When a t-Hf0.5Zr0.5O2 (100) slab in vacuum (P42/nmc, 7 cation layers) (clean slab, Hf and Zr on alternating planes, indexed to a 3.6 × 3.6 × 5.2 Å bulk cell) is calculated with r2SCAN+rVV10 (remark: not checked against measurements; it may have no barrier to the lower form; only metastable; the k-mesh can miss a band edge), the electron affinity from the bulk CBM, averaged over both surfaces is 2.31 eV.
When a t-HfO2 (001) slab in vacuum (P42/nmc, 2 cation layers) (Miller indices referred to a 3.6 × 3.6 × 5.2 Å cell, 2 H2O adsorbed per 25 Å² surface cell on each side) is calculated with r2SCAN+rVV10 (remark: not checked against measurements; it may have no barrier to the lower form; sensitive to the arrangement of H; only metastable; the k-mesh can miss a band edge), the electron affinity (EA) from the bulk conduction band minimum, higher-vacuum-level face is 0.71 eV and the electron affinity E_vac − EC (bulk EC, lower of the two faces' vacuum levels) is 0.23 eV.